Calculated properties

Calculations on orthorhombic copper(II) selenide (space group Pmmn, orthorhombic) with r²SCAN+rVV10 yield an energy width ΔE of the transparent range above the lowest plasmon resonance of 0.00 eV, a photon-energy span of the hyperbolic band of 1.48 eV, a CIELAB chroma C*_ab of 22, a CIELAB L* of 70, a colour coordinate a* of -8 and a b* color value (+ yellow, − blue) of 20.

Calculations on CaSnSiS4 (space group Pnma) with r²SCAN+rVV10 with independent particles and HSE06's gap, where absorption reaches 1 per μm (remark: by direct transitions alone, 0.19 eV above the indirect gap) yield a photon energy at which the absorption coefficient reaches 1 μm⁻¹ of 3.36 eV.